Q: What does DFT-r2SCAN give for VMoNi (space group P4/nmm)?
A: The electric field gradient (EFG) Vzz at vanadium nuclei is -0.31 ×10²¹ V/m², the asymmetry parameter of the electric field gradient at V is 0.00, the abs(CQ) for V is 0.392 MHz, the V NQR frequency ν_NQR (highest line) is 0.084 MHz, the electric field gradient (EFG) Vzz at molybdenum nuclei is 0.61 ×10²¹ V/m² and the asymmetry parameter of the electric field gradient at Mo is 0.00.

Task: estimate the DFT-r2SCAN result for Al4Au3La2Si2 (space group Cmmm).
Answer: real dielectric function ε1(633 nm) -0.11 and absorptive part ε2 of the complex permittivity for 633 nm light 14